{"formula": "hexagonal Ti4InSnN2", "sg": "P-6m2", "xc": "DFT (r2SCAN)", "states at Fermi level with spin-orbit coupling [per eV per atom]": 0.58}
{"formula": "monoclinic Sr2GeSbAs", "sg": "P2_1/m", "xc": "r2SCAN+rVV10", "states at Fermi level with spin-orbit coupling [per eV per atom]": 0.12}
{"formula": "Ni6Pd2Pt", "sg": "P42/mnm", "xc": "DFT (r2SCAN)", "states at Fermi level with spin-orbit coupling [per eV per atom]": 0.88}
{"formula": "tetragonal Rh3IrGa4", "sg": "P4/mmm", "xc": "DFT (r2SCAN)", "states at Fermi level with spin-orbit coupling [per eV per atom]": 0.37}